According to DFT-PBE, rock-salt BaS (Fm-3m) (+0.75% biaxial strain in the (111) plane) has a strain energy of 0.738 meV per atom and an average in-plane stress (tensile positive) of 0.521 GPa.
At the DFT (LDA) level, C (R-3m) (-3% biaxial strain in the (0001) plane) shows a strain energy of 68.38 meV per atom and an average in-plane stress (tensile positive) of -44.21 GPa.